DFT results

| crystal | space group | case | functional | remark | result | experimental value |
|---|---|---|---|---|---|---|
| Cr3SnP | P-42_1m, no. 113 | - | DFT (PBEsol) | doubtful | volume per atom 14.6 Å3/atom | - |
| LiZnP | F-43m | on the lattice of LiZnAs | GW (G₀W₀@PBE) | - | calculated minimum direct band gap 1.954 eV | - |
| Si7C | P-43m, no. 215 | - | DFT-LDA | - | Poisson's ratio (Voigt–Reuss–Hill average) 0.224; Vickers hardness (empirical model) 11.67 GPa; longitudinal sound speed in the polycrystalline material 9.171 km/s; transverse sound velocity vt of the polycrystalline aggregate 5.468 km/s; Debye temperature derived from elastic moduli 704.2 K | - |
| ordered Ge0.75Si0.25 | P-6m2, no. 187 | - | GFN1-xTB (tight binding) | - | volume per atom 23.7 Å3/atom | - |
| WTe2 | - | sheet, +3% biaxial strain in its plane | SCAN | - | VBM depth below vacuum 4.95 eV | - |
| MoNbRu2 | I4/mmm | - | PET-MAD-S 1.6 (machine-learned potential) | - | volume per atom 15.2 Å3/atom | - |
| FeCoNi | Pmm2 | - | SevenNet-l3i5 (machine-learned potential) | - | lowest Γ-point phonon frequency excluding acoustic modes (imaginary reported as negative) 77.74 cm-1 | - |
| CuAlCl4 | P2/m | - | PBE+D3(BJ) | - | ΔHf -1.16 eV per atom | - |
| Ru5NiGe3Si3 | Imm2, no. 44 | - | DFT (PBEsol) | - | D_calc 9.358 g/cm³; mean NN distance 2.530 angstrom; a 4.178 angstrom; lattice parameter b 12.53 angstrom; c lattice constant 5.871 angstrom; first-shell ⟨d⟩ at the Ru site 2.649 angstrom | - |
| ordered Hf0.5Ti0.5O2 | C2/m, no. 12 | +1.5% biaxial strain parallel to (001) | SevenNet-l3i5 (machine-learned potential) | - | volume per atom 13.7 Å3/atom | - |
| CuPt-ordered InGaAs2 | R3m | - | DFT (PBE) | - | structural energy difference relative to the P3m1 form -10.58 meV atom⁻¹ | - |
| ordered ZnTe0.25Se0.75 | P-43m, no. 215 | - | hybrid DFT (HSE06) | - | calculated Eg 2.17 eV | - |
| SnC3 | P-4m2 | - | PET-OMAD-S (machine-learned potential) | - | incompressibility 200 GPa | - |
| B20 cobalt monogermanide | - | - | MACE-MPA-0 (machine-learned potential) | - | volume per atom 12.4 Å3/atom | - |
| NaCl-type barium sulfide | - | - | LAK | - | calculated minimum direct band gap 2.869 eV | smallest direct gap 3.94 eV (NaCl type, single crystal, 2 K, direct gap at X point) |
| Mg7Nb | Fm-3m | - | DFT (PBE) | - | volume per atom 21.2 Å3/atom | - |